First-principles data

formula, space group, case, theory, magnetic moment per atom [Bohr magnetons per atom]
FeGeO3, Pmma, on the lattice of CuGeO3, HSE06, 0.80